Calculated properties

Q: What does PET-OMat-S (machine-learned potential) give for PdSe (Fm-3m) (remark: doubtful: it includes the strain energy of another functional's geometry)?
A: The relative energy vs. the R3̄m polymorph is 2.55 meV per atom.